At the r2SCAN level, a (101)-oriented surface of ThCr2Si2-type Ni2PrAs2 [I4/mmm] (As-terminated, with Ni beneath) shows a work function of 4.70 eV.
According to r2SCAN, a (111)-oriented surface of B2 AlRu [Pm-3m] (Al-terminated, with Ru beneath) has a work function of 4.53 eV.
According to r2SCAN with HSE06 band edges, Mg on Y's site in Y2OS2 [P21/c] (site 4e at 0.08 0.14 0.32, in the growth that favours it most) (remark: further charges may be stable) has an E_form (EF at midgap) of 0.54 eV.
According to r2SCAN, a (010)-oriented surface of monoclinic MgGa2F6 (magnesium gallium fluoride) [C2/c] (terminated by 2 F, with 2 F and Mg beneath, from the bulk band edges) has a conduction band minimum below the vacuum level of 3.43 eV.
At the r2SCAN level, a (101)-oriented surface of tetragonal V-Cr-Ga compound V3Cr2Ga [P4/mmm] (terminated by 0.5 Cr (out of VCr), with VCr0.5 (out of VCr) and VGa beneath) shows a surface formation energy of 2.42 J/m^2.
According to HSE06, P on Si's site in orthorhombic SiS2 [Ibam] has a (1+/0) donor level above the valence band of 2.21 eV, a donor ionization energy (1+/0) of 1.63 eV, an acceptor ionization energy (0/1−) of 2.33 eV and a (0/1−) acceptor level below the conduction band of 1.51 eV.
According to r2SCAN, wurtzite-derived Mg2PN3 has an energy above the convex hull of 0.0 meV atom⁻¹, a cohesive energy of 4.65 eV per atom and a theoretical density of 3.12 g/cc.
At the HSE06 level, the sodium-sodium pair (Na_Cd–Na_Cd) in CdTe (cadmium telluride) shows a binding energy for EF at midgap (isolated defects minus complex) of -0.33 eV and a binding energy for EF at the CBM (isolated defects minus complex) of -0.33 eV.
According to r2SCAN+rVV10, Ge2AsS2 [C2/m] has an exfoliation energy of 16.4 meV/Å^2, an E_exf per atom of 41 meV atom⁻¹, an exfoliation energy relative to a lower-energy bulk stacking of 19.9 meV/Å^2, a single-layer electronic density of states at the Fermi energy of 0.18 per eV per atom and a single-layer work function Φ of 5.13 eV.
According to r2SCAN with HSE06 band edges, a mercury vacancy defect in tetragonal HgAg2GeS4 [I-42m] (remark: further charges may be stable) has a (2+/0) transition level above the valence band of 0.17 eV, a (2+/0) transition level below the conduction band of 1.06 eV, a (0/2−) transition level above the valence band of 0.46 eV and a (0/2−) transition level below the conduction band of 0.77 eV.
At the r2SCAN with HSE06 band edges level, a nitrogen dopant on an oxygen site in laurionite-type PbOHI shows a number of unpaired electrons in the +2 charge state of 1, a number of unpaired electrons in the +1 charge state of 0.00, a number of unpaired electrons in the 0 charge state of 1 and a number of unpaired electrons in the -1 charge state of 0.00.
According to r2SCAN+rVV10, orthorhombic La2C (lanthanum carbide) [Cmce] has an exfoliation energy of 69.4 meV/Å^2, an E_exf per atom of 278 meV atom⁻¹, a single-layer electronic density of states at the Fermi energy of 0.59 per eV per atom, a single-layer work function Φ of 3.29 eV and a net magnetic moment of the monolayer of 0.65 μB per formula unit.
At the r2SCAN with HSE06 band edges level, a magnesium vacancy defect in pyrite-type MgSe2 (under the most favorable growth conditions for the defect) shows an E_form (EF at midgap) of 0.91 eV.
At the r2SCAN level, the (11-1) surface of AgSCN [C2/c] (ending in S over AgC) shows a displacement of surface sulfur atoms away from the middle of the slab of -0.05 Å.
At the HSE06 level, the tantalum-yttrium pair (Ta_Hf–Y_Hf) in monoclinic ordered Hf0.5Zr0.5O2 [Pc] (alloy in an ordered configuration) (remark: some electrons of Ta_Hf–Y_Hf(-4) may be the host's own) shows a metastable (3−/4−) transition level above the valence band of 5.16 eV and a metastable (3−/4−) transition level below the conduction band of 0.42 eV.
According to r2SCAN, a (112)-oriented surface of tetragonal AlZnIr2Ni2Ti2 [P-4m2] (AlZnIr2Ni2Ti2-terminated, with AlZnIr2Ni2Ti2 beneath) has a work function of 4.56 eV.
At the r2SCAN+U level, a chemically disordered alloy of V0.25Ru0.75O2 [P4_2/mnm] shows a volume of 10.4 Å^3/atom.
According to HSE06, interstitial H in Li4SrP2 [R-3m] has a (1+/1−) transition level above the valence band of 0.88 eV and a (1+/1−) transition level below the conduction band of 0.77 eV.
At the HSE06 level, the (10-10) surface of MgHgSe2 [P3m1] (ending in HgSe over MgSe, from the bulk band edges) shows a conduction band minimum below the vacuum level of 5.10 eV.
According to r2SCAN+rVV10, triclinic ZnHPO4·H2O [P-1] has a monolayer electron affinity of 1.12 eV, a layer thickness between outermost atomic planes of 11.93 Å, a stacking period per layer in the parent crystal of 11.63 Å and a min. interlayer contact length of 1.59 Å.
At the r2SCAN+rVV10 with HSE06 band edges level, a nitrogen dopant on a sulfur site in orthorhombic CsCuS4 (cesium copper sulfide) [P2_12_12_1] (Wyck. 4a, frac. coords. 0.15 0.36 0.85) shows a full width at half maximum of the emission band at 300 K for hole capture at charge -1 of 0.41 eV.
At the DD-RSH-CAM level, a hydrogen interstitial defect in monoclinic LiPrO2 (lithium praseodymium oxide) [P2_1/c] (remark: 4f levels left out) shows a (1+/1−) transition level above the valence band of 4.19 eV and a (1+/1−) transition level below the conduction band of 2.04 eV.
According to r2SCAN, a (101)-oriented surface of tetragonal CaPtAs (calcium platinum arsenide) [I4_1md] (Ca-terminated, with Ca, Ca and As beneath and, on the other side, Ca-terminated, with Pt, As, Ca and Pt beneath) has a mean surface energy γ of 1.10 J/m^2 and a mean direction-averaged surface stress (tensile positive) of 0.6 N/m.
According to r2SCAN, a (10-1)-oriented surface of triclinic PdScF6 (palladium scandium fluoride) [P-1] (F-terminated, with 2 F beneath, from the bulk band edges) has a VBM depth below vacuum of 8.05 eV.
At the HSE06 level, a gallium dopant on an aluminum site in alpha-Al2O3 [R-3c] (remark: some electrons of Ga_Al(-2) may be the host's own) shows a metastable (1−/2−) double acceptor level above the valence band of 7.19 eV and a metastable (1−/2−) double acceptor level below the conduction band of 0.91 eV.
At the r2SCAN with HSE06 band edges level, a lithium dopant on a magnesium site in trigonal Mg2CdO3 (magnesium cadmium oxide) [P-3m1] (under the most favorable growth conditions for the defect) (remark: further charges may be stable) shows a ΔEf(q = +1) with the Fermi energy at the VBM of 2.08 eV, a ΔEf(q = 0) with the Fermi energy at the VBM of 1.30 eV and a ΔEf(q = -1) with the Fermi energy at the VBM of 2.32 eV.
At the r2SCAN+rVV10 with HSE06 band edges level, N on Se's site in Cd2SeS [P-4m2] (in the growth that favours it most) (remark: further charges may be stable) shows a ΔEf(q = +2) with the Fermi energy at the VBM of 4.02 eV, a ΔEf(q = +1) with the Fermi energy at the VBM of 3.97 eV, a ΔEf(q = 0) with the Fermi energy at the VBM of 3.43 eV and a ΔEf(q = -1) with the Fermi energy at the VBM of 3.85 eV.
According to r2SCAN+rVV10, the (210) surface of Mg3HgSe4 [P-43m] (ending in Hg (out of MgHg) over Se, half a plane of Mg and Se, from the bulk band edges) has a VBM depth below vacuum of 6.14 eV.
According to r2SCAN+rVV10 with HSE06 band edges, a vanadium dopant on a magnesium site in tetragonal ordered Mg0.2Cd0.8Se [I-4] has a full width at half maximum of the emission band at 300 K for hole capture at charge 0 of 0.31 eV.
According to r2SCAN, the (001) surface of La2RuIr3P4 [P-4m2] (ending in La over Ir) has a work function of 2.63 eV.
According to r2SCAN, a random alloy of GdAl0.625Sc0.375O3 [Pnma] has a volume of 11.2 Å^3/atom.
According to r2SCAN with HSE06 band edges, Se on Ga's site in chalcopyrite AgGaSe2 [I-42d] has a zero-phonon line for hole capture in charge state -1 of 0.80 eV, a Franck-Condon shift dFC for capture of a hole by a center of charge -1 of 0.24 eV, an average vibrational quantum for hole capture by a center of charge -1 of 14 meV, a classical barrier for nonradiative hole capture in charge state -1 of 0.32 eV, a peak photon energy emitted if hole capture by the -1 charge state is radiative of 0.56 eV and a full width at half maximum of the emission band at 300 K for hole capture at charge -1 of 0.27 eV.